Computed values

GdFe₂Si₂ (I4/mmm) by r2SCAN meta-GGA → formation enthalpy -0.55 eV per atom
KRhP (P4/nmm) by r2SCAN meta-GGA → formation enthalpy -0.73 eV per atom
KNaCrO₄ (Imma) by r²SCAN+U → density 2.95 g/cm³
WSi₂N₄ (P6₃/mmc) by r²SCAN+rVV10 → density 6.88 g/cm³, energy above the convex hull of competing phases -77 meV/atom, cohesive energy (E_coh) 6.49 eV per atom
Fe₇(AsO₄)₆ (P1̄) by r²SCAN+U → formation enthalpy -1.56 eV per atom
NbNi8Te2 (P-3) by r²SCAN+rVV10 (remark: the magnetic order is undecided) → maximum magnetic moment on an individual atom 0.37 μB, μ0M 0.00 T, absolute value of the spin polarization at EF 0.0 %, energy gain of the FM state over the most stable alternative spin configuration -2 meV per magnetic atom
Li₂CaF₄ (Cmcm) by r2SCAN meta-GGA → cell volume per atom 10.2 Å^3/atom
Ba₂Pt₈Ag₂Zn₇ (C2/m) by r2SCAN meta-GGA → cell volume per atom 17.6 Å^3/atom
KSb₂Se₄ (P1̄) by r²SCAN+rVV10 → formation enthalpy -0.57 eV per atom
NiB₇P₉ (P3m1) by r2SCAN meta-GGA (remark: the magnetic order is undecided) → maximum magnetic moment on an individual atom 0.24 μB, μ0M 0.02 T, absolute value of the spin polarization at EF 15 %, energy gain of the FM state over the most stable alternative spin configuration -0.1 meV per magnetic atom
Cs2TlCoF6 (Fm-3m) by r²SCAN+U → maximum magnetic moment on an individual atom 3.13 μB, μ0M 0.00 T, energy gain of the FM state over the most stable alternative spin configuration -8.7 meV per magnetic atom
LuMnPO (P4/nmm) by r2SCAN meta-GGA → magnetization M 0.00 Bohr magnetons per atom
LiBePO4 (R3) by r2SCAN meta-GGA → magnetization M 0.00 Bohr magnetons per atom
monoclinic NiP2 (C2/c) by r²SCANh → theoretical VBM–CBM gap 1.14 eV; vs measured: optical gap 0.73 eV (298 K)
YNi5 (P6/mmm) by r2SCAN meta-GGA → maximum magnetic moment on an individual atom 0.51 μB, μ0M 0.28 T, absolute value of the spin polarization at EF 52 %, energy gain of the FM state over the most stable alternative spin configuration 25 meV per magnetic atom
Sr₂AsF (Pnma) by r2SCAN meta-GGA → cell volume per atom 26.1 Å^3/atom
BaMnO₂ (Pna2₁) by r²SCAN+U+rVV10 → magnetization M 0.00 Bohr magnetons per atom
FeBr₂F (Immm) by r²SCAN+U+rVV10 → density 4.38 g/cm³, energy above the convex hull of competing phases 13 meV/atom
La₂U₂O₉ (P3̄m1) by r2SCAN meta-GGA → K0 167 GPa
CsAgF₆ (R3̄), nonmagnetic calculation by r2SCAN meta-GGA → cell volume per atom 17.5 Å^3/atom
BaCu2Ge2 (C2/m) by r2SCAN meta-GGA → density 6.27 g/cm³, energy above the convex hull of competing phases 42 meV/atom, cohesive energy (E_coh) 3.85 eV per atom, density of states at the Fermi energy 0.39 per eV per atom
CrPuO₆ (P4₂/m) by r²SCAN+U (remark: the magnetic order is undecided) → magnetization M 0.25 Bohr magnetons per atom
caesium tellurate (Pnma) by r2SCAN meta-GGA → density 4.54 g/cm³, energy above the convex hull of competing phases -115 meV/atom, cohesive energy (E_coh) 3.67 eV per atom
CsCu3S2 (P-3m1) by HSE06 hybrid DFT → theoretical smallest direct gap 2.87 eV
EuPS₃ (P2₁/c) by r2SCAN meta-GGA → maximum magnetic moment on an individual atom 6.86 μB, μ0M 0.70 T, energy gain of the FM state over the most stable alternative spin configuration 1 meV per magnetic atom
La₅AgTi₂O₇S₅ (Pnma) by HSE06 hybrid DFT → theoretical smallest direct gap 2.74 eV; vs measured: band gap 2.2 eV
Fe₃O(TeO₃)₃Cl (P2₁/c) by r²SCAN+U → K0 68 GPa
Cr3O4(OH)2 (Cm) by r2SCAN meta-GGA → maximum magnetic moment on an individual atom 2.21 μB, μ0M 0.89 T, energy gain of the FM state over the most stable alternative spin configuration 6 meV per magnetic atom
MnCrTe₂I (Pnma) by r2SCAN meta-GGA → formation enthalpy -0.56 eV per atom
TiHgB (Cmcm) by DFT (PBE) → cell volume per atom 14.5 Å^3/atom
barium manganese carbonate (R3̄), start: r²SCAN by spin-polarised G0W0 from r²SCAN → lowest empty d level relative to the conduction band minimum (G0W0 on top of r²SCAN) 0.00 eV
K₂MgH₄ (I4/mmm) by r2SCAN meta-GGA → density 1.63 g/cm³, energy above the convex hull of competing phases -12 meV/atom, cohesive energy (E_coh) 2.17 eV per atom